First-principles data

With MACE-MPA-0 (machine-learned potential), we obtain for a thallium-for-indium substitution (Tl<sub>In</sub>) in Rb<sub>2</sub>NaInI<sub>4</sub> (P2/m) (1 in every 4 substituted) a ΔE<sub>sub</sub> of -0.43 eV.